Calculated properties

Ta3C2 (space group R-3m), (11-20) surface, 10.9 Å film; HSE06 hybrid DFT; calculated bandgap: 0.00 eV
NbPtCu2Ni2 (space group Imm2); DFT-LDA (remark: doubtful: it includes the strain energy of another functional's geometry); formation energy: -0.27 eV/atom
Mo<sub>5</sub>NbPt<sub>2</sub> (space group P-4m2), neutral niobium vacancy (V<sub>Nb</sub>), 32-atom host supercell; r2SCAN meta-GGA; mean radial shift ⟨Δr⟩ of the defect's first neighbours (negative if inward): -0.069 Å; maximum host-atom displacement Δr<sub>max</sub>: 0.136 Å
Mg3Cd2Zn3S8 (space group Pm), In substituting for Mg (site 3 of 3), 1 in 6; HSE06 hybrid DFT; calculated HOMO-LUMO gap: 0.000 eV
zircon-type O<sub>4</sub>VYb; r2SCAN meta-GGA; net magnetic moment μ: 0.17 Bohr magnetons per atom
(001)-oriented CuS<sub>2</sub>Y surface (space group P2<sub>1</sub>2<sub>1</sub>2<sub>1</sub>), film thickness 12.4 Å; DFT-LDA; ionization potential: 5.68 eV
Sc4TaN5 (space group Immm); vdW-DF2; volume: 11.8 A^3/atom
Co<sub>2</sub>Ge<sub>2</sub>Ni (space group Pmma), gold substituting for cobalt (Au<sub>Co</sub>) (10-fold site), sublattice concentration 1/12; r2SCAN meta-GGA (remark: doubtful); net spin magnetization integrated over the cell: 4.829 μB
GaOSc<sub>3</sub> (space group P6<sub>3</sub>/mmc), aluminum substituting for gallium (Al<sub>Ga</sub>), sublattice concentration 1/6; DFT-LDA (remark: doubtful: it includes the strain energy of another functional's geometry); substitutional energy: 0.40 eV
CuIn2AsTe2 (space group F222); GGA-PBEsol (remark: doubtful: it relaxed to a cell whose proportions differ from the given one's by over 8%); volume: 29.2 A^3/atom
FeSi-type AlPd, magnesium substituting for aluminum (Mg<sub>Al</sub>), sublattice concentration 1/16; GGA-PBEsol; lattice parameter along the a axis: 4.861 Å; mean dopant-site bond length (CN = 7): 2.660 Å; ΔV<sub>atom</sub>/V<sub>atom</sub>: 0.680 %
Ca<sub>2</sub>Rh (space group Fm-3m); MS0; density of states within about 0.2 eV of the Fermi energy: 0.776 states/eV per atom; Fermi-surface average of v<sub>F</sub>: 4.040 10⁵ m/s
S<sub>4</sub>Te<sub>2</sub>Zr<sub>3</sub> (space group P3m1), neutral zirconium vacancy (V<sub>Zr</sub>) (site 2 of 3), 36-atom host supercell; DFT-LDA (remark: doubtful: the cell, or its vacuum, may be too small for this result); density of states within about 0.4 eV of the Fermi energy: 0.230 states/eV per atom
BaScCuTe3 (space group P21/m); AM05 (remark: doubtful: it includes the strain energy of another functional's geometry); formation energy: -1.16 eV/atom
Cd<sub>3</sub>Hg<sub>2</sub>S<sub>8</sub>Zn<sub>3</sub> (space group P3m1), neutral zinc-on-mercury antisite defect (Zn<sub>Hg</sub>) (site 2 of 2), 48-atom host supercell; HSE06 hybrid DFT; calculated widest gap in the density of states around E<sub>F</sub>: 1.689 eV; calculated HOMO-LUMO gap: 1.689 eV
PS<sub>2</sub>SeZn (space group C2/m); r²SCAN+D3(BJ); formation energy: -0.52 eV/atom